Calculations on C14H8S2 [P21/c] (on the lattice of C14H8Se2) with r2SCAN+D3(BJ) (remark: doubtful) yield an electron effective mass of 2.59 electron masses.
With MS1, we obtain for IrBiSe [P213] (+1.6% uniaxial strain along [111]) an electron effective mass of 0.42 electron masses.
With r2SCAN+D3(BJ), we obtain for SiH4 [I-43m, #217] (at 1 GPa) an electron effective mass of 0.83 electron masses.
With r²SCAN, we obtain for AgC2N3 [Pnma, #62] (remark: doubtful) an electron effective mass of 0.73 electron masses.
Calculations on scheelite-type MoCaO4 [I4_1/a, #88] ((100)-plane biaxial strain: -0.8%) with BEEF-vdW yield an electron effective mass of 2.64 electron masses.
Calculations on MgZn4STe4 [I-4m2] (+4.5% uniaxial strain along [110]) with LDA yield an electron effective mass of 0.10 electron masses.
Calculations on CaSi4O4 [I4_1/amd, #141] with LDA yield an electron effective mass of 1.11 electron masses.
With HSE06+D3, we obtain for Al3Ga5TeSe7 [P3m1, #156] (at 1.5 GPa) an electron effective mass of 0.48 electron masses.
Calculations on MnGeO2 [Cmc2_1, #36] ((010)-plane biaxial strain: +2%) with mBJ yield an electron effective mass of 0.59 electron masses.
With MVS, we obtain for Pb2HFBr2 [P-4m2, #115] an electron effective mass of 0.39 electron masses.
Calculations on HgCl2 [Cmc2_1, #36] (fixed HgBr2 cell) with r2SCAN+rVV10 yield an electron effective mass of 0.64 electron masses.
Calculations on EuFCl [P4/nmm, #129] (+1% uniaxial strain parallel to [001]) with PBEsol+SOC (remark: doubtful: the gap is so narrow that the bands may be inverted) yield an electron effective mass of 1.09 electron masses.